We ran hybrid DFT (HSE06) on a chromium-on-silicon substitution in alpha-quartz SiO2 (charge +1, spin 1/2, about C2 symmetry, nucleus: O with 2 Si at 1.60 to 1.62 Å, 3.98 Å from the atom with the most spin, mean of 2 alike) and found that its principal ¹⁷O hyperfine value (smallest in size) is -0.02 MHz, its principal ¹⁷O hyperfine value (middle in size) is -0.64 MHz, its principal ¹⁷O hyperfine value (largest in size) is -1.16 MHz and its core-polarization part of the isotropic ¹⁷O hyperfine coupling is -0.22 MHz.